Computed values

formula; space group; case; method; remark; total spin moment per cell [Bohr magnetons]; maximum local spin moment [Bohr magnetons]
Ga4Al3P3As4; R3m; neutral Vac_As defect (site 3 of 4), 42 atoms per supercell; r²SCAN; -; 1; 0.109
Ba2ZrTiO6; Fm-3m; V substituting for Ti, 1 in 4; r²SCAN; -; 1; 0.851
BaI2; P31m; S substituting for I (4-fold site), 1 in 18; GGA-PBEsol; -; 1; 0.291
SrBi2O6; P-31m; Ti_Bi defect, 1 out of 6; CAM-B3LYP; -; 1; 0.179
Mg3Zn3Se4Te2; P3m1; As_Te defect (site 1 of 2), 1 out of 6; GGA-PBEsol; doubtful: the moment doesn't fit the electron count, so bands are partly filled on this k-mesh; 0.528; 0.066
InCuFe2Se4; I-42m; Cd_In defect, 1 out of 4; HSE; doubtful; 0.000; 3.507
stannite Cu2HgSiTe4; I-42m; Nb_Hg defect, 1 out of 5; GGA-PBEsol; doubtful: a missing or small moment may come from starting with too little spin, or none; 0.500; 0.384
Mg2CdZn4O7; R3m; neutral Zn vacancy (site 1 of 4), 42-atom cell; r²SCAN; -; 2; 0.414